DFT results

* SrNi₂In₂ (001) (space group C2/m, no. 12), film thickness 9.6 Å: r²SCAN average nearest-neighbor distance 2.588 angstrom, slab thickness between the outermost nuclei 8.764 angstrom, smallest interatomic separation 2.442 angstrom
* WRu₂Ga (110) (space group P4/mmm, no. 123), film thickness 8.4 Å: optB88-vdW density of electronic states g(E) within roughly 0.2 eV on either side of the Fermi level 0.749 states/eV per atom
* Pt5NiAs (space group Pmmm), Sn substituting for As, 1 in 4: HSEsol density of electronic states g(E) within roughly 0.4 eV on either side of the Fermi level 0.372 states/eV per atom, net spin magnetic moment per cell 0.000 μ_B, maximum local spin moment 1.577 μ_B
* Rb₂KPdF₆ (space group I4/m, no. 87): optB88-vdW density of electronic states g(E) within roughly 0.4 eV on either side of the Fermi level 0.320 states/eV per atom